First-principles data

PBE gives Hf3P2S3 (P-62m) (-0.5% biaxial strain in the (0001) plane) a density of states within about 0.2 eV of the Fermi level of 0.153 states/eV per atom, an energy relative to the unstrained cell of 1.190 meV/atom and a mean in-plane stress, positive in tension of -1.662 GPa.
PBEsol gives TaWN2 (Imm2, no. 44) (sheared by +4.5% between the [100] and [001] axes) a density of states within about 0.2 eV of the Fermi level of 0.353 states/eV per atom and a mean Fermi velocity of 5.379 10⁵ m/s.
LDA gives a sheet of GeInSbTe4 a density of states within about 0.2 eV of the Fermi level of 0.379 states/eV per atom.
PBE+D3 predicts that MgZn2Se3 (Immm, no. 71) (remark: doubtful) has a density of states within about 0.2 eV of the Fermi level of 0.108 states/eV per atom.